When the surface dissociation step CH3CHCHC(CH3)O* + * → CH3CCHC(CH3)O* + H* on Al/Ir-terminated IrAl(110) is calculated with optB88-vdW//rev-vdW-DF2 (remark: not checked against measurements), the reaction energy (each species adsorbed separately) is -0.05 eV.

When an O_i center in beta-Si3N4 is calculated with DFT-HSE06 (remark: a lower state may be missing; the host's gap may be too narrow; this method missed its lab check), the transition level above valence band (0/-2) is 2.53 eV and the transition level below conduction band (0/-2) is 3.24 eV.

When the C_Si-Hf_Si associate in alpha-quartz SiO2 (charge 0, C1 symmetry, local vibrational mode: the highest of 5, in a phonon gap) is calculated with HSE06 at r2SCAN's lattice (remark: its lab check passed, but had no case like this; the structure may be metastable in r2SCAN), the harmonic wavenumber is 1063 cm-1.

We ran HSE06-D3(BJ)//r2SCAN+rVV10 on the etch step (*Ge)2GeCl2 + HCl(g) → (*Ge)GeCl3 + *GeH (HCl breaking the Ge-Ge back bond; once the site has reacted with 1 Cl2) on Ge(100)-(2×1), with one Cl on each dimer atom (1.28 nm² cell) (remark: not checked against measurements; includes the strain of a crowded layer) and found that its adsorption energy before reaction (negative if bound) is -0.17 eV and its reaction energy (from the separated reactants to the product) is -0.51 eV.

We ran DD-PBE0 on an O vacancy in amorphous In-Ga-Zn oxide (In:Ga:Zn = 3:2:1) (174-atom sample no. 2, Fermi level at the conduction band minimum, against ½O2) (remark: a learned potential made the glass; not checked against measurements; corrected for the glass's own relaxation) and found that its formation energy at the most stable site (charge +2) is 2.32 eV.

We ran ωB97M-V//ωB97X-D3(BJ) on gaseous Sb(SH)2⁻ (anion of: bis(sulfanyl)antimony) and found that its ground-state spin multiplicity is 1.

We ran HSE06 on r2SCAN geometries on a Ga atom (bonded to 5 O; to 4 O without the defect; 3.63 Å from the defect) at an O vacancy (charge +2; the missing O was bonded to 3 Ga; nearest metals Ga at 2.4 Å, Ga at 2.5 Å, Ga at 2.6 Å, Ga at 3.5 Å and Ga at 3.5 Å) in Ga2O3 in the amorphous phase (remark: such values missed their lab check; a learned potential made the glass; includes a lasting rearrangement of the glass) and found that its quadrupole coupling C_Q of ⁷¹Ga is -14.6 MHz.

When ZrCp(NMe2)3 adsorbed on Si0.5Ge0.5(100)-(2×1), with one Cl on each dimer atom (adsorbed without dissociation, 0.82/nm²) is calculated with r2SCAN+rVV10 (remark: the gap nearly closes, so it's sensitive to the cell and method; one random arrangement of the alloy), the shortest nonbonded distance from adsorbate H to surface Cl is 2.77 Å and the largest change in Zr-C bond length on adsorption is -0.014 Å.

When an H atom (neighbours In at 2.02 Å (which has 5 O), Ga at 2.13 Å (5 O); nearest O at 2.24 and 2.34 Å) with the most spin in its sphere at interstitial H (charge 0; as H on metal; nearest metals In at 2.0 Å, Ga at 2.1 Å, Ga at 2.7 Å, Ga at 2.7 Å and In at 2.8 Å) in amorphous InGaZnO4 (cooled at 3 K/ps) is calculated with HSE06 on r2SCAN geometries (remark: a learned potential made the glass; the structure isn't a minimum in HSE06; this form is never the stable one in HSE06), the net s spin on the atom (in its PAW sphere) is 0.294 electrons.

We ran RPBE ΔSCF on r2SCAN+rVV10 geometries on a C atom (in C10H24MoN3; bonded to N and 3 C; one of 2 alike) of reacted Mo(NtBu)2(NMe2)2 (split into C10H24MoN3 (on Mo) and C2H6N (on Mo)) on bare Mo(110) (coverage 0.65 per nm²) (remark: not checked against measurements; other products may be lower) and found that its core-level C 1s binding-energy shift (relative to C bonded to N and 3 C in gaseous Mo(NtBu)2(NMe2)2, after adding the adsorbate-free surface's work function) is -0.31 eV.

When an antiparallel-stacked PtSe2 bilayer in the AbC AcB configuration (stacking listed bottom to top, anions in uppercase) is calculated with DFT (LDA) (remark: not checked against measurements), the interlayer spacing between the facing atomic planes is 2.650 Å, the electrostatic potential step (vacuum above minus below) is 109.7 mV, the interlayer shear mode of rigid layers is 20.4 cm-1, the interlayer breathing mode of rigid layers is 31.7 cm-1 and the mean electrostatic potential at the upper layer's atoms minus the lower's is 95.1 mV.

When the reaction P-O + H2 → P-H + H-O of one molecule with one P-O bond in PSG with a 1:8 P:Si atomic ratio (modeled as Si32P4O74) (at a representative 1.55 Å P–O bond, attacked P coordinated by 4 O, leaving O by 1 P and 1 Si, P–O–Si angle 145°) is calculated with r2SCAN+rVV10 (remark: the glass is a bond-switching model; the highest of 2 saddles; the H passes by way of another atom; a higher saddle may lie on the way), the zero-point correction to the transition-state energy (relative to the free gas and the empty glass) is 0.12 eV.

When Al-terminated C15 Al2La(111) with a flat, clean surface (cut with its top layer 1.76 Å above the next (La) layer, primitive surface cell) is calculated with LAK + Boltzmann transport (remark: the same calculation in r2SCAN missed its lab check on pure metals), the diffuseness 1 - p of electron scattering (share of drift momentum lost, 0 if specular) is 0.894, the added resistivity times thickness per surface of a thick film is 28.10 μΩ cm nm, the diffuseness 1 - p of electron scattering (share of drift momentum lost, 0 if specular) (before relaxation) is 0.908 and the added resistivity times thickness per surface of a thick film (if it were fully diffuse) is 31.44 μΩ cm nm.

We ran r2SCAN ΔSCF on r2SCAN+rVV10 geometries on a surface Co atom (bonded to 7 Si, and to S of the adsorbate; 0.2 Å below the adsorbate-free surface's top heavy atom) beside intact adsorbed SOCl2 on bare CoSi2(111), ending in a Si-Co-Si trilayer (coverage 0.91 per nm²) (remark: its lab check passed, but had no case like this; at best metastable, as a reacted form is lower) and found that its core-level Co 2p3/2 binding-energy shift (relative to the substrate's own line) is 0.12 eV, its initial-state part of the Co 2p3/2 shift (relative to the substrate's own line) is 0.33 eV and its final-state (screening) part of the Co 2p3/2 shift (relative to the substrate's own line) is -0.21 eV.

We ran rev-vdW-DF2 on subsurface interstitial O under the Ru/Si-terminated CsCl-type RuSi(110) surface (adsorbate density 5.5 O nm⁻² (4/cell), lowest-energy position of the weakest-bound atom for depths from 2.15 to 4.3 Å, remaining adsorbates on the surface) (remark: the layer reconstructs the surface, and other reconstructions may be lower) and found that its vibrational frequency of O in the fixed host (lowest of three modes) is 420 cm⁻¹, its vibrational frequency of O in the fixed host (middle of three modes) is 518 cm⁻¹ and its vibrational frequency of O in the fixed host (highest of three modes) is 551 cm⁻¹.

We ran binary-encounter-Bethe (BEB) theory on Hartree-Fock orbitals with an ωB97M-V threshold on gaseous Nb(NtBu)(OH) (name: (tert-butylimido)(hydroxo)niobium) (remark: not checked against measurements; Hartree-Fock's electronic state may differ from DFT's; a ground state's spin is unsure) and found that its total electron-impact ionization cross section at 50 eV is 18.5 Å², its total electron-impact ionization cross section at 70 eV is 19.5 Å², its total electron-impact ionization cross section at 100 eV is 19.1 Å², its total electron-impact ionization cross section at 200 eV is 15.2 Å², its total electron-impact ionization cross section at 500 eV is 9.00 Å² and its total electron-impact ionization cross section at 1000 eV is 5.47 Å².

When conversion of the ring substituent C(C)(CH2) to C(C)(CH) in adsorbed cyclo[C(C(C)(CH2))CHCHCCHCH], with release of H* onto Ru(10-11) is calculated with harmonic transition-state theory on r2SCAN+rVV10//rev-vdW-DF2 (remark: the same calculation in rev-vdW-DF2 missed its lab check on barriers), the log10 of the forward rate constant in s⁻¹ (200 °C) is 6.1, the log10 of the forward rate constant in s⁻¹ (300 °C) is 7.4, the log10 of the forward rate constant in s⁻¹ (400 °C) is 8.3 and the log10 of the backward rate constant in s⁻¹ (300 °C, per site at unit coverages) is 5.3.

When the Σ = 9 (114) symmetric tilt boundary about [1-10] in bcc tungsten decorated with interstitial carbon (GB coverage of one C atom per 0.21 nm², uniaxial strain along the GB normal at 0 K with no lateral strain, 34-site bicrystal supercell, shortest dimension 4.5 Å, 13 Å between GBs, zero strain at the solute-free bicrystal length, positive in tension) is calculated with DFT-r2SCAN, the normal stress (at 0% strain) is -3.4 GPa, the normal stress (at 3% strain) is 10.6 GPa, the normal stress (at 6% strain) is 21.8 GPa, the normal stress (at 9% strain) is 30.7 GPa, the normal stress (at 12% strain) is 37.0 GPa and the normal stress (at 15% strain) is 41.3 GPa.

We ran transition-state theory on optB88-vdW//r2SCAN+rVV10 on the reaction O-H* + Ru(EtCp)2 → O-Ru(EtCp)* + EtCpH (Ru(EtCp)2 = bis(ethylcyclopentadienyl)ruthenium) at a full inhibitor layer of bis(dimethylamino)dimethylsilane (bound by SiMe2(NMe2)2 + H* → SiC4H12N* + C2H7N; 1.7 per nm²) on amorphous HfO2 with 6.7 OH per nm² (1.19 nm² cell, gas at 10 Pa) (remark: not checked against measurements; a surface atom is drawn up, over an unknown barrier; one patch of a glass that a learned potential made; the separated products may be too high; with estimated vibrations) and found that its Arrhenius activation energy of desorption of the gaseous product (250 °C) is 0.75 eV and its log10 of the rate constant of desorption of the gaseous product in s⁻¹ (250 °C) is 11.5.

When HfNCl3 on Hf/N-terminated HfN(100) is calculated with rev-vdW-DF2 (remark: this method missed its lab check), the formation energy (against Hf(s), HCl(g), NH3(g) and H2(g)) is -8.29 eV.

When a V_O center in zircon-type ZrSiO4 (charge -1, spin 1/2, about Cs symmetry, nucleus: O with 1 Si at 1.63 Å and 2 Zr at 2.14 to 2.26 Å, 3.98 Å from the atom with the most spin, mean of 2 alike) is calculated with r2SCAN on HSE06 geometries (remark: in a test radical the isotropic part was over 25% off the all-electron value), the isotropic ¹⁷O hyperfine coupling a is -9.41 MHz and the axial ¹⁷O hyperfine coupling b (A∥ = a + 2b) is -0.94 MHz.

When the reaction O-H* + SiMe3(NMe2) → O-SiMe3* + HNMe2 (first ligand exchange) on hydroxylated hexagonal La2O3(0001), with 10.0 OH per nm² (1.20 nm² cell) is calculated with rev-vdW-DF2//r2SCAN+rVV10 (remark: r2SCAN+rVV10 missed its lab check on barriers; a higher saddle may lie on the way), the activation barrier (from the adsorbed state) is 1.07 eV, the transition-state energy (relative to the separated reactants) is 0.40 eV, the reverse barrier (from the adsorbed products) is 2.01 eV and the overall barrier (largest rise from any state to a later one, desorption included) is 1.07 eV.

We ran harmonic transition-state theory on optB88-vdW//rev-vdW-DF2 on the reaction iPr-amd* → CH3CH(CH3)NC(CH3)NC(CH3)CH3* + H* on Cu(111) (iPr-amd: N,N'-diisopropylacetamidinate) (remark: the same calculation in rev-vdW-DF2 missed its lab check on barriers) and found that its log10 of the forward rate constant in s⁻¹ (200 °C) is 2.8, its log10 of the forward rate constant in s⁻¹ (300 °C) is 4.6, its log10 of the forward rate constant in s⁻¹ (400 °C) is 5.9 and its log10 of the backward rate constant in s⁻¹ (300 °C, per site at unit coverages) is 10.2.

When the 47° (-3 7 -6)/(-3 1 -6) asymmetric grain boundary in C11b WSi2 is calculated with DFT-r2SCAN (remark: a lower structure may exist), the excess volume per area is 0.38 Å, the shortest Si-Si distance is 2.30 Å, the shortest Si-W distance is 2.42 Å and the shortest W-W distance is 3.01 Å.

When slip by [100] on (010) in TiSi2 (space group Cmcm) (interplanar spacing 1.58 Å at the slip plane, lattice parameters a < c < b) is calculated with DFT-r2SCAN (remark: not checked against measurements; this method probably overstates the magnetism; the true top may lie between two points), the unstable stacking fault energy (relaxed only along the normal) is 2128 mJ/m², the fraction of the slip at the energy's maximum (relaxed only along the normal) is 0.37 and the greatest restoring stress (relaxed only along the normal) is 28.52 GPa.

We ran r2SCAN-D4//ωB97X-D3(BJ) on the gas-phase dissociative ionization e⁻ + BH3(NMe3) → BH2(NMe3)⁺ + H + 2 e⁻ (remark: not checked against measurements) and found that its thermochemical threshold energy at 0 K is 9.47 eV.

When a Ga atom (with a share of the trapped electrons; neighbours O at 1.87, 1.90 and 1.93 Å; nearest metal Zn at 2.53 Å; 1.55 Å from the defect) at an O vacancy (charge 0; the missing O was bonded to 1 Ga and 2 Zn; nearest metals Ga at 1.5 Å, Zn at 1.6 Å, Zn at 1.7 Å, Zn at 3.2 Å and Ga at 3.3 Å) in amorphous indium gallium zinc oxide with an atomic ratio of In:Ga:Zn = 1:1:2 is calculated with DFT-r2SCAN (remark: a learned potential made the glass), the gain of s electrons in the atom's sphere (relative to the same atom without the defect) is 0.06.

When one Li atom on free-standing pristine monolayer 1H-MoS2, at 2% biaxial tension is calculated with HSE06+rVV10 on r2SCAN+rVV10 geometries (remark: the same calculation in r2SCAN+rVV10 missed its lab check), the binding energy (at its deepest site, against the free atom, positive if bound) is 2.29 eV.

When free-standing rs-ZnO(100) (bulk space group Fm-3m, thickness of 6 cation layers) (pristine surface) is calculated with HSE06 on r2SCAN+rVV10 geometries (remark: not checked against measurements; the k-mesh can miss a band edge), the ionisation energy (mean of both faces) is 5.84 eV, the electron affinity (mean of both faces) is 3.37 eV and the calculated band gap (counting any surface states) is 2.48 eV.

When a recoiling C atom in SiC (space group F-43m) (184-atom simulation box at 0 K, individual trajectory at recoil energy 29.7 eV, 4 bonded Si neighbours, impulse along [-0.08 -1 -0.75] at 33° to the direction towards one of them, C atom 3.0 Å forward along the recoil axis and 0.5 Å off it) is calculated with r2SCAN molecular dynamics, the potential energy over the perfect crystal's (at 270.43 fs) is 16.71 eV and the potential energy over the perfect crystal's (at 404.94 fs) is 14.08 eV.

We ran B2GP-PLYP-D3(BJ)//ωB97X-D3(BJ) on e + Ru(CO)3(NH3) → CO + Ru(CO)2(NH3)+ + 2e (dissociative ionization, gas phase) (remark: not checked against measurements) and found that its thermochemical threshold energy at 0 K is 8.78 eV.

We ran harmonic transition-state theory on optB88-vdW//rev-vdW-DF2 on the reaction CH3C(C)OH* → CH2C(C)OH* + H* on Rh(211) (remark: the same calculation in rev-vdW-DF2 missed its lab check on barriers) and found that its log10 of the forward rate constant in s⁻¹ (200 °C) is 8.9, its log10 of the forward rate constant in s⁻¹ (300 °C) is 9.5, its log10 of the forward rate constant in s⁻¹ (400 °C) is 9.9 and its log10 of the backward rate constant in s⁻¹ (300 °C, per site at unit coverages) is 6.5.